Computed values

compound	space group	theory	V/N [Å³ per atom]
SrTiNb2N5	Cmcm	r2SCAN+rVV10	12
BaCuO2	Cmcm	r2SCAN+U	18